Computed values

A F dopant on a S site (F_S) in InSCl in R3m was studied in the study of a defect in HSE06 (with r2SCAN+rVV10's lattice and size correction), where its F's donor level below the conduction-band bottom, by HSE06 equals 0.76 eV, its defect's acceptor level by HSE06, above the valence-band top equals 2.72 eV and its defect's deepest level by HSE06, from the nearer band edge equals 0.76 eV.